| Compound | System | Theory | Remark | Result |
|---|---|---|---|---|
| gaseous furan | - | CCSD(T)//ωB97X-D3(BJ) | - | vertical ionization energy 9.09 eV; adiabatic ionization energy 8.84 eV |
| gaseous GaMe2(OH) | name: hydroxodimethylgallium | r2SCAN-D4//ωB97X-D3(BJ) | not checked against measurements | vertical ionization energy 9.57 eV; adiabatic ionization energy 8.91 eV |
| gaseous HfI(NMe2) | name: (dimethylamido)iodohafnium | r2SCAN-D4//ωB97X-D3(BJ) | not checked against measurements | vertical ionization energy 6.62 eV; adiabatic ionization energy 6.28 eV; adiabatic electron affinity 0.76 eV |
| gaseous GaBr3(py) | name: tribromo(pyridine)gallium | r2SCAN-D4//ωB97X-D3(BJ) | not checked against measurements | vertical ionization energy 9.05 eV; adiabatic ionization energy 8.83 eV; vertical electron affinity 0.97 eV; adiabatic electron affinity 1.49 eV; anion vertical detachment energy 1.77 eV |
| gaseous W(CO)4(PF3) | name: tetracarbonyl(trifluorophosphine)tungsten | PBE0-D3(BJ)//ωB97X-D3(BJ) | not checked against measurements | vertical ionization energy 8.54 eV; adiabatic ionization energy 8.35 eV; vertical electron affinity 2.11 eV; adiabatic electron affinity 2.36 eV; anion vertical detachment energy 2.65 eV |
| gaseous MoO(OMe) | name: methoxooxomolybdenum | ωB97M-V//ωB97X-D3(BJ) | not checked against measurements | vertical ionization energy 7.76 eV; adiabatic ionization energy 7.61 eV; vertical electron affinity 0.97 eV; adiabatic electron affinity 1.05 eV; anion vertical detachment energy 1.08 eV |
| gaseous Si(NH2)(OMe)3 | name: aminotrimethoxysilane | B2GP-PLYP-D3(BJ)//ωB97X-D3(BJ) | not checked against measurements | vertical ionization energy 9.88 eV; adiabatic ionization energy 8.94 eV |
| gaseous GaMe3(CO) | name: carbonyltrimethylgallium | r2SCAN-D4//ωB97X-D3(BJ) | not checked against measurements | vertical ionization energy 8.97 eV; adiabatic ionization energy 8.11 eV; adiabatic electron affinity 0.66 eV; anion vertical detachment energy 1.41 eV |